| Crystal | Space group | System | Method | Remark | Net magnetic moment [μB per atom] | experiment |
|---|---|---|---|---|---|---|
| MoTeS4 | P2/m, #10 | +2% biaxial strain in the (100) plane | r²SCAN+rVV10 | - | 0.3 | - |
| TiMoS3Se | Cm, #8 | on the lattice of TiZrS3Se | vdW-DF-cx+SOC | - | 0.3 | - |
| MoHfFeAl | P4mm, #99 | - | WC | - | 0.2 | - |
| TiVTaS6 | P3m1, #156 | on the lattice of TiSnTaS6 | rVV10+SOC | - | 0.1 | - |
| Ba2NiSeO6 | Fm-3m | - | GAM | not the ground state | 0.2 | - |
| FeRh3Al2 | P4/mmm, #123 | +3% uniaxial strain along [100] | PBEsol | - | 0.7 | - |
| pyrochlore Lu2V2O7 | - | - | r²SCAN+D3(BJ) | - | 0.2 | saturation moment per atom 0.169 μB (pyrochlore, 4.2 K) |
| Cu2NiI4 | I-42m | - | PBEsol+SOC | - | 0.0 | - |
| RhNiCu2 | Fm-3m, #225 | on the lattice of RhNiZn2 | mBEEF | - | 0.3 | - |
| Sr2RuZnO6 | C2/m | - | r2SCAN | - | 0.2 | - |
| Co2CuAl3 | C2/m | - | PBEsol | - | 0.1 | - |
| iron monoboride (FeB) | Cmcm, #63 | +6.75% shear strain between [100] and [001] | r²SCAN+rVV10 | - | 1.0 | unstrained FeB (Pnma): saturation moment per atom 0.56 μB (extrapolated to 0 K) |